Computed values

[r²SCAN] MgBe2Te3 [Cmc2_1, orthorhombic], temperature: 900, carriers: electrons, doping: 19: ratio of the best axis's peak power factor with electrons at 900 K by AMSET to the worst axis's at that doping = 1.5, peak figure of merit with electrons at 900 K for an assumed lattice = 1.65, electrons' deformation potential = 3.1 eV, electronic permittivity, as AMSET was given it = 6.3